crystal & space group & functional & result \\
\hline
NbIrGa & P-6m2 & DFT (r2SCAN) & interband ε$_{2}$ averaged over 800–2500 nm 7.5 \\
Na2RaSi2O6 & P21 & DFT (r2SCAN) & calculated smallest direct gap 4.77 eV; calculated E$_{g}$ (with SOC) 4.67 eV \\